First-principles data

[LDA] AlGaIn2O6 in P-6m2, uniaxial strain ε = -1.6% along [0001] (remark: doubtful): directional harmonic mean hole mass ⟨1/mh*⟩⁻¹ = 1.727 m_e